At the HSE06 level, a zinc-on-gallium antisite defect in InGaZnO4 (IGZO) [P2/m] (Ga and Zn ordered in rows, charge 0, spin 1/2, about Cs symmetry, nucleus: In with 6 O at 2.15 to 2.25 Å, 3.15 Å from the atom with the most spin) (remark: the isotropic part lacks core polarization) shows an isotropic ¹¹⁵In hyperfine coupling a of -12.8 MHz and an axial ¹¹⁵In hyperfine coupling b (A∥ = a + 2b) of -0.41 MHz.

According to r2SCAN on HSE06 geometries, a defect pair of an indium-site vacancy and substitutional gallium on the indium site in bixbyite indium oxide [Ia-3] (charge 0, spin 1/2, on the In site with 6 O at a mean 2.19 Å and the In site with 6 O at a mean 2.19 Å, about C1 symmetry, nucleus: In with 6 O at 2.09 to 2.49 Å, 2.49 Å from the atom with the most spin) (remark: the isotropic part lacks core polarization) has an isotropic ¹¹⁵In hyperfine coupling a of -33.5 MHz and an axial ¹¹⁵In hyperfine coupling b (A∥ = a + 2b) of 0.40 MHz.